First-principles data

| compound | symmetry | system | functional | remark | result |
|---|---|---|---|---|---|
| Cd2PCl | - | isolated sheet, two layers, parallel, Cd over a hollow | PBE+D3(BJ) | - | cell length a 4.300 Å; mean nearest-neighbor separation 2.546 Å; height difference Δz between the highest and lowest atoms 11.04 Å; interlayer separation d (center to center) 7.232 Å |
| Y2Te2Se | - | sheet, two layers, parallel, Te over Te | r2SCAN+D3(BJ)-ATM | - | EA 4.90 eV |
| MoS2 | - | isolated sheet, two layers, parallel, S over S | LAK | - | calculated band gap E_g 1.69 eV |
| HfCl4 | P2/c, #13 | - | r2SCAN+D3(BJ) | doubtful | mean nearest-neighbor separation 2.368 Å |